Simulation summary

1. wilkmanite (trinickel tetraselenide), (110) facet, 6.9 Å thick layer: MACE-MPA-0 (machine-learned potential) surface energy 0.46 J/m²
2. alpha-cristobalite silicon dioxide(001) surface, 7.0 Å thick layer: GGA-PBEsol surface energy 2.08 J/m²; vs expt.: SiO2 (phase not stated): mean surface energy 0.307 J/m² (silica)
3. aluminum nitride (AlN), (10-10) facet, 5.4 Å thick layer: r2SCAN+D3(BJ) (remark: doubtful: it includes the strain energy of another functional's geometry) surface energy 2.47 J/m²
4. Hf2 Pd1(100) surface (space group I4/mmm), 9.8 Å thick layer: BLYP (remark: doubtful: it includes the strain energy of another functional's geometry) surface energy 1.68 J/m²
5. hexagonal tantalum diboride(11-20) surface, 7.7 Å thick layer: rev-vdW-DF2 (remark: doubtful: it includes the strain energy of another functional's geometry) surface energy 2.67 J/m²
6. GaAlNP (space group P3m1), (11-20) surface, 7.0 Å film: PET-OMat-S (machine-learned potential) surface energy 0.33 J/m²
7. ordered In<sub>0.5</sub>Ga<sub>0.25</sub>Al<sub>0.25</sub>P(11-20) surface (space group P3m1), 4.0 Å thick layer: GGA-PBEsol (remark: doubtful: it includes the strain energy of another functional's geometry) surface energy 0.62 J/m²
8. Si2CGe (space group P63mc), (10-10) surface, 11.8 Å film: PBE+D3(BJ) (remark: doubtful: it includes the strain energy of another functional's geometry) surface energy 0.54 J/m²